DFT results

formula; space group; case; method; remark; result
B2 AuZn; Pm-3m, No. 221; -; PBEsol+SOC; -; "near-Fermi-level density of states (DOS, window half-width ≈ 0.2 eV) 0.238 states/eV per atom; average band velocity magnitude at EF 14.86 10⁵ m/s"
Sb2Te3; -; two-dimensional (2D) nanosheet, +0.8% uniaxial strain along the shortest lattice vector; DFT (LDA); without LO-TO splitting; highest-frequency Γ mode without LO–TO splitting 182 1/cm